Formula	Theory	Energy with respect to the quartz polymorph [kJ/mol per T]
CFI-framework SiO2 at 455 K and 4 bar	PBE-D3(BJ)	9.08